CuGaTeS [Cc, #9], +2% (001) biaxial strain by GLLB-SC => calculated band-gap energy 1.33 eV
MoIrCo5Al [Amm2, #38], -0.5% (100) biaxial strain by DFT-PBEsol => calculated band-gap energy 0.00 eV